Simulation summary

Zr(OH)2F–OZr(OH)3 + H3O⁺(aq) (Zr–O acid hydrolysis, ZrO2 cluster model), 3 additional explicit water molecules, 1 M etchant, hydrolysis by PBE0-D3(BJ)/SMD//B3LYP-D4 (remark: this method missed its lab check; the change with temperature is unreliable; the metal has fewer neighbors than in many solids, so may react far more easily than its film; the metal may hold too few waters; ωB97M-V's barriers on metals are below measured ones; forms with a further bridge, which can be much lower, were left out) => log10 of the Eyring rate per bond in s⁻¹ (80 °C, 1 mol/L of etchant) 5.1, log10 of the Eyring rate per bond in s⁻¹ (160 °C, 1 mol/L of etchant) 6.3